| formula | case | method | remark | result |
|---|---|---|---|---|
| an O vacancy near the interface of amorphous HfO2 on amorphous Al2O3 | 1.9 Å into the amorphous Al2O3 from interface 1 | TASK | one site in one model; a metastable level in HSE06; the same calculation in HSE06 missed its lab check | ε(+1/0) − E_VBM, a-HfO₂ 3.27 eV |
| O_i near the a-HfO₂/a-SiO₂ interface | 4.0 Å inside a-SiO₂ from interface 1, coordinated by 2 O (q = +2) or 3 Hf (q = -2) | HSE06 hybrid DFT | one site in one model; a metastable level; the defect moves or rebonds away from this site; its depth differs with its charge; this method missed its lab check | ε(0/-1) − E_VBM, a-HfO₂ 1.99 eV; trap depth below the conduction band of amorphous HfO₂, 0/-1 transition 3.57 eV; ε(0/-1) − E_VBM, a-SiO₂ 2.77 eV; trap depth below the conduction band of amorphous SiO₂, 0/-1 transition 4.70 eV |